## Ru(0001)/Ti(0001) coincidence interface with a solute Co atom, substituting on the most open Ru site, one solute atom per 1.01 nm², matched at 16:13 surface cells, rotated by 13.9°, Ti strained by 2.2% and 2.2%
r²SCAN results
remark: not checked against measurements; an idealized interface, with no sites tried inside the Ti
E_seg vs. substitutional solute in bulk Ru (E_seg < 0: segregation favored): -0.53 eV

## amorphous indium zinc oxide with an atomic In:Zn ratio of 1:1, O atom (neighbours Zn at 2.06 Å (which has 4 O), Zn at 2.07 Å (5 O), In at 2.07 Å (5 O), In at 2.19 Å (5 O); 2.52 Å from the defect) at an O vacancy (charge +2; the missing O was bonded to 3 In and 1 Zn; nearest metals Zn at 2.1 Å, In at 2.4 Å, In at 2.6 Å, In at 2.7 Å and Zn at 2.8 Å)
r2SCAN ΔSCF results
remark: not checked against measurements; a learned potential made the glass; without the cell's charged background, about 0.2 eV higher per unit of positive charge
ΔBE(O 1s) relative to the O mean in the defect-free film: 0.33 eV

## amorphous InGaZnO4, O atom (bonded to 1 In, 2 Ga and 1 Zn; to 2 Ga and 1 Zn without the defect; 3.25 Å from the defect) at an O vacancy (charge +2; the missing O was bonded to 1 In, 2 Ga and 1 Zn; nearest metals In at 2.3 Å, Zn at 2.3 Å, Ga at 2.4 Å, Ga at 2.7 Å and Ga at 2.9 Å)
HSE06 on r2SCAN geometries results
remark: such values missed their lab check; a learned potential made the glass; includes a lasting rearrangement of the glass
oxygen-17 quadrupolar coupling C_Q: 2.80 MHz

## N vacancy close to the GaN(1-100)/SiO2 interface, 0.5 angstroms inside the GaN from interface 1
r²SCAN results
remark: one site in one model; shallow levels aren't counted; the defect moves or rebonds away from this site; includes a wider rearrangement of the stack; the carrier is trapped on other atoms nearby
most stable defect charge state with the Fermi energy at the valence-band maximum of GaN: 3 e

## an isolated pair of neutral In and Ba atoms, lowest electronic state found, classical scattering by the repulsive part of the potential, by centre-of-mass energy
scalar-relativistic PBE0 results
remark: not checked against measurements
momentum-transfer cross section at 100 eV: 5.93 Å²
momentum-transfer cross section at 300 eV: 3.71 Å²
momentum-transfer cross section at 1000 eV: 2.10 Å²
momentum-transfer cross section at 3000 eV: 1.12 Å²

## gaseous RhC5H3N2O2, the monomer of Rh2(C3H3N2)2(CO)4 (C3H3N2 has SMILES c1cn[n-]c1), from the crystal with space group Pnma, 4 formula units per primitive cell
rev-vdW-DF2 results
permanent electric dipole moment (μ): 2.41 D

## NiCl2(10-14) surface, reaction Ni* + Cl* + Hacac(g) → Ni(acac)* + HCl(g) at a top Ni atom (originally bonded to 5 Cl), 1.44 nm^2 surface supercell
ωB97M-V//r2SCAN+rVV10 results
remark: not checked against measurements
reaction energy of the ligand uptake step: 0.07 eV

## gas-phase ion-pair formation e⁻ + SnMe3(SMe) → SnMe3⁺ + SMe⁻ + e⁻
ωB97M-V//ωB97X-D3(BJ) results
remark: not checked against measurements
Eth (thermochemical, 0 K): 7.59 eV

## oxygen vacancy in amorphous gallium–zinc oxide (Ga:Zn atomic ratio 5:1), average of all samples
DD-PBE0 + transition-state theory with r2SCAN prefactors results
remark: a learned potential made the glass; not checked against measurements
activation energy for defect diffusion (charge +2, 100–400 °C): 1.65 eV

## the gas-phase dissociative ionization e⁻ + FeCpEt(CO) → FeEt(CO)⁺ (rearranged) + Cp + 2 e⁻
r2SCAN-D4//ωB97X-D3(BJ) results
remark: not checked against measurements; a ground state's spin is unsure
Eth (thermochemical, 0 K): 10.60 eV

## clean (0001) face of Al2O3 in the alpha phase, C atom (in C4H12NSi; bonded to 3 H and C; one of 2 alike) of reacted SiH3(NEt2) (split into C4H12NSi (on Al and O) and H (on Al)), at a coverage of 0.73/nm²
PBEsol ΔSCF on r2SCAN+rVV10 geometries results
remark: its lab check passed, but had no case like this; other products may be lower
C 1s XPS binding energy referred to the vacuum level of the surface before adsorption and calibrated to a single measured peak: 290.01 eV

## dissociation step MoO(OH)N(ad) → MoON(ad) + OH(ad) on β-Mo2N(001) with mixed Mo/N termination
RPBE//rev-vdW-DF2 results
remark: this method puts whole depositions too far uphill
ΔE_rxn (species adsorbed separately): 0.97 eV

## elementary step Ta(HCl)(NH2)Cl(ad) → Ta(NH2)Cl(ad) + HCl(ad) on ε-TaN(10-11) terminated by N atoms
optB88-vdW//rev-vdW-DF2 results
remark: the same calculation in rev-vdW-DF2 missed its lab check; a reactant or product has no intact minimum; further bonds break past the saddle
forward activation barrier from the adsorbed reactant: 0.51 eV

## wurtzite AlN with 12.5% Sr and 12.5% Sn on the cation sublattice, unstressed single-domain crystal, disorder represented by a single Al36Sr6Sn6N48 quasirandom cell
r2SCAN+rVV10 results
remark: not checked against measurements
33 component of the piezoelectric stress tensor e: 1.11 C/m²
31 component of the piezoelectric stress tensor e: -0.52 C/m²
15 component of the piezoelectric stress tensor e: -0.37 C/m²
effective e31 of a clamped film: -0.90 C/m²

## reaction N2* → 2 N* on Si-terminated HfSi(210) (axes b < c < a)
harmonic transition-state theory on r2SCAN+rVV10//rev-vdW-DF2 results
remark: the same calculation in rev-vdW-DF2 missed its lab check on barriers
decadic logarithm of the forward rate coefficient in s⁻¹ at 200 °C: 3.8
decadic logarithm of the forward rate coefficient in s⁻¹ at 300 °C: 5.1
decadic logarithm of the forward rate coefficient in s⁻¹ at 400 °C: 6.0
log10(k_rev/s⁻¹) at 300 °C, per site at unit coverages: -11.7
reactive sticking coefficient at 300 °C (log10): -3.7

## dissociation of adsorbed SiCl3I into adsorbed SiCl2I and Cl on the Co/Si-terminated CoSi(100) surface
r2SCAN+rVV10//rev-vdW-DF2 results
remark: not checked against measurements; the slab's lower magnetic state isn't used
ΔE_rxn (species adsorbed separately): -1.42 eV

## gas-phase dissociative ionization e⁻ + AlH2(NHtBu) → AlH(NHtBu) + H⁺ + 2 e⁻
r2SCAN-D4//ωB97X-D3(BJ) results
remark: not checked against measurements
Eth (thermochemical, 0 K): 17.04 eV

## amorphous 1:2:1 indium-gallium-zinc oxide, O vacancy holding one H (charge 0; as H on metal; the missing O was bonded to 1 In and 2 Ga; nearest metals In at 1.7 Å, Ga at 1.8 Å, In at 2.7 Å, Ga at 2.8 Å and Ga at 3.3 Å)
LAK on r2SCAN geometries results
remark: not checked against measurements; a learned potential made the glass; it may ionize in a larger cell; this form is never the stable one in HSE06
overall ESR hyperfine broadening from In, Ga and H nuclei (standard deviation σ): 226.7 mT
rms width of the whole ESR spectrum from In, Ga and H hyperfine coupling with the dominant nucleus omitted: 42.0 mT
spin PR (fraction of the ~170-atom supercell): 0.056

## wurtzite AlN with Y on 16.7% of the cation sites, with the dopants filling adjacent basal planes in turn, stress-free, Al40Y8N48 cell, uniform polarization reversal through the layered hexagonal structure
r²SCAN results
remark: not checked against measurements
polarisation switching barrier: 247.0 meV per formula unit
energy of the polarization-reversed state with respect to the starting state, for a fixed dopant arrangement: -0.1 meV per formula unit

## wurtzite-type Al0.83Sc0.17N with gadolinium substituted on 12.5% of the cation sites, no applied stress, one quasirandom Al34Sc8Gd6N48 supercell, lowest-energy route found for polarity inversion of 48 f.u., path unconstrained
HSE06 on r2SCAN+rVV10 geometries results
remark: 4f levels left out
calculated VBM–CBM gap (at the transition state): 3.83 eV

## adsorbate-free amorphous HfO2, reaction Hf(acac)4* + 4 H* (on O) → Hf vacancy holding 4 H + Hf(acac)4(g) at a top Hf atom (originally bonded to 5 O), 1.19 nm^2 surface supercell
r2SCAN+rVV10 results
remark: not checked against measurements; a state may be metastable; crowded by its periodic images; one patch of a glass that a learned potential made
desorption energy of the volatile etch product: 2.88 eV

## isolated neutral Cr–I diatomic system, lowest electronic state obtained, classical binary collision, repulsive part of the potential only, energy in the centre-of-mass frame
scalar-relativistic ωB97M-V results
remark: not checked against measurements
momentum-transfer cross section at 100 eV: 4.71 Å²
momentum-transfer cross section at 300 eV: 2.89 Å²
momentum-transfer cross section at 1000 eV: 1.50 Å²
momentum-transfer cross section at 3000 eV: 0.778 Å²

## the gas-phase ion-pair formation e⁻ + MoOCl → MoO⁺ + Cl⁻ + e⁻
r2SCAN-D4//ωB97X-D3(BJ) results
remark: not checked against measurements; a ground state's spin is unsure
Eth (thermochemical, 0 K): 8.82 eV

## electron-impact dissociative attachment of HfCl3 gas forming HfCl2 and Cl⁻
ωB97M-V//ωB97X-D3(BJ) results
remark: not checked against measurements
Eth (thermochemical, 0 K): 1.46 eV